Calculated properties

Within ωB97M-V/SMD//B3LYP-D4, F⁻-mediated splitting of Sn(OH)3-OSn(OH)3 (SnO2 model cluster) at its Sn–O bond under aqueous conditions (no further explicit waters, etchant at 1 mol/L, a path on which the metal first binds the new group) (remark: this method missed its lab check; the metal has fewer neighbors than in many solids, so may react far more easily than its film; the metal may hold too few waters; with so few waters the separated reactants lie too high, so the etchant seems too reactive; ωB97M-V's barriers on metals are below measured ones; forms with a further bridge, which can be much lower, were left out) is found to have an activation free energy at 25 °C (largest rise from the reactants or any earlier minimum) of 111.1 kJ mol⁻¹ and a log10 of the pseudo-first-order Eyring rate constant per bond in s⁻¹ at 25 °C and 1 mol/L etchant of -6.7.
the aqueous cleavage of the Ge-Ge bond of GeH3-GeH3 (a cluster model of germanium) by water (alternative direct route with no adduct rather than the lowest route found, in neat water with 3 additional explicit waters) was studied in ωB97M-V/SMD//B3LYP-D4 (remark: this method missed its lab check; ωB97M-V's barriers for Ge and SiGe are far above those from measured etch rates), where its activation free energy at 25 °C (largest rise from the reactants or any earlier minimum) equals 168.6 kJ mol⁻¹.